First-principles data

| Formula | Symmetry | System | Functional | Remark | Result |
|---|---|---|---|---|---|
| Hf1 S2 Se2 Sn1 | - | 2D slab | hybrid DFT (HSE06) | doubtful: the step to a band edge, which was taken from another method's bands, may not hold here | calculated electronic band gap 0.16 eV |
| O4 Ta1 Ti1 | No. 65 | (100) biaxial strain, ε = +0.75% | DFT (PBE) | - | electronic density of states near the Fermi level (within about 0.2 eV) 0.531 states/eV per atom; spin polarisation in the vicinity of the Fermi level 61.49 %; highest spin moment of any atom 0.530 μ_B; ΔE vs. the undeformed cell 1.696 meV/atom; mean biaxial stress (tension positive) 3.414 GPa |
| C5 Hf1 Ta4 | No. 71 | uniaxial [001] strain of +0.5% | DFT (r2SCAN) | - | lattice parameter a 3.173 Å; lattice constant b 4.499 Å; unit cell dimension c 15.97 Å; mass per unit volume 14.02 g/cm³; average nearest-neighbor distance 2.238 Å; shortest C–neighbor distance in the first coordination shell 2.232 Å |
| Al1 As1 Ni1 Pt1 | No. 31 | +1.5% biaxial strain parallel to (001), zero out-of-plane strain | PET-MAD-S 1.6 (machine-learned potential) | - | ΔE vs. the undeformed cell 6.232 meV/atom; mean biaxial stress (tension positive) 4.343 GPa |